hexagonal La₂O₃, oxygen-site vacancy, charge-state-specific ground-state geometry; DD-r²SCAN (remark: not checked against measurements); lowest principal value of the elastic dipole tensor for q = +2, EF = E_VBM (positive = expansive) 0.5 eV; intermediate principal value of the elastic dipole tensor (positive = expansive) for charge state +2, Fermi level at the VBM 0.5 eV; highest elastic dipole principal value for the defect with charge +2, Fermi level at the top of the valence band (expansion positive) 3.4 eV